Computed values

| compound | system | functional | remark | result |
|---|---|---|---|---|
| pristine Si0.5Ge0.5(100) with buckled dimers in a p(2×2) arrangement | Hf atom (bonded to 4 Cl, and to 2 Ge of the surface) of intact adsorbed HfCl4, at a coverage of 0.82/nm² | PBEsol ΔSCF on r²SCAN+rVV10 geometries | not checked against measurements; one random arrangement of the alloy; less sure, as electrons probably drifted into a level that the hole pulls down; less sure for a transition metal in a compound | Hf 4f7/2 BE shift from Hf with 4 bonded Cl neighbors in HfCl4 vapor -2.24 eV |
| a-HfO2 functionalized with OH at 6.7 groups/nm² | surface Hf atom (bonded to 6 O, and to Cl of the adsorbate; 1.3 Å below the adsorbate-free surface's top heavy atom) beside reacted SiMe2Cl2 (split into C2H6ClSi (on O) and Cl (on Hf)), at a coverage of 0.84/nm² | PBEsol ΔSCF on r²SCAN+rVV10 geometries | its lab check passed, but had no case like this; one small patch, and a learned potential made the glass; other products may be lower; less sure for a transition metal in a compound | hafnium 4f7/2 core-electron binding energy shift (ΔCEBE) from the same level in the substrate 0.80 eV |
| bare W(110) | Hf atom (bonded to 3 N and C, and to 3 W of the surface) of intact adsorbed HfCp(NMe2)3, coverage 0.88 per nm² | RPBE ΔSCF on r²SCAN+rVV10 geometries | not checked against measurements; partly dissociated, with a bond stretched by over 18%; less sure for a transition metal in a compound | core-level Hf 4f7/2 binding-energy shift (relative to Hf bonded to 3 N and 5 C in gaseous HfCp(NMe2)3, after adding the adsorbate-free surface's work function) -0.64 eV |
| hydroxylated (0001) slab of wurtzite ZnO (bridging OH: 5.6 nm⁻²) | Hf atom (bonded to 3 N and C, and to 2 O of the surface) of intact adsorbed HfCp(NMe2)3, at a coverage of 0.92/nm² | r²SCAN ΔSCF on r²SCAN+rVV10 geometries | not checked against measurements; the slab has an unscreened polarization field; partly dissociated, with a bond stretched by over 18%; a bond of the surface opens; less sure for a transition metal in a compound | Hf 4f7/2 BE shift vs. Hf bound to 3 N and 5 C in CpHf(NMe2)3 vapor -2.25 eV; initial-state part of the Hf 4f7/2 shift (relative to Hf bonded to 3 N and 5 C in gaseous HfCp(NMe2)3) -1.32 eV; final-state (screening) part of the Hf 4f7/2 shift (relative to Hf bonded to 3 N and 5 C in gaseous HfCp(NMe2)3) -0.93 eV |
| θ-TaN(0001), with a full layer of NH in the places of the next N | Hf atom (in C6H18HfN3; bonded to 3 N, and to 3 N of the surface) of the adsorbed product of the step N-H* + Hf(NMe2)4 → N-Hf(NMe2)3* + HNMe2, at a coverage of 1.12/nm² | PBEsol ΔSCF on r²SCAN+rVV10 geometries | not checked against measurements; an idealized termination; the program warned about the relaxation's electronic state; the slab is probably too thin, so it may be 0.4 eV off; the product may have lower forms; less sure for a transition metal in a compound | ΔBE(Hf 4f7/2) + Φ(adsorbate-free surface), relative to Hf coordinated to 4 N in gaseous Hf(NMe2)4 -2.22 eV |
| bare Mo(110) | Hf atom (bonded to 4 N) of intact adsorbed Hf(NEtMe)4, coverage 0.65 per nm² | PBEsol ΔSCF on r²SCAN+rVV10 geometries | not checked against measurements; less sure for a transition metal in a compound | core-level Hf 4f7/2 binding-energy shift (relative to Hf bonded to 4 N in gaseous Hf(NEtMe)4, after adding the adsorbate-free surface's work function) 0.00 eV |
| hydroxylated α-Al2O3(0001) surface with 15.3 bridging OH groups per nm² | Hf atom (in a molecule with no bond to the surface; bonded to O and 11 C) of intact adsorbed Hf(MeCp)2Me(OMe), at a coverage of 0.73/nm² | HSE06 ΔSCF on r²SCAN+rVV10 geometries | not checked against measurements; less sure for a transition metal in a compound | core-level Hf 4f7/2 binding-energy shift (relative to Hf bonded to O and 11 C in gaseous Hf(MeCp)2Me(OMe)) -0.63 eV |
| pristine cobalt (0001) substrate | Hf atom (bonded to 4 Br, and to 3 Co of the surface) of intact adsorbed HfBr4, at a coverage of 1.19/nm² | PBEsol ΔSCF on r²SCAN+rVV10 geometries | not checked against measurements; about the mean of a spin-split line; less sure for a transition metal in a compound | Hf 4f7/2 BE shift from Hf with 4 bonded Br neighbors in HfBr4 vapor (WF of the adsorbate-free surface added) -2.97 eV |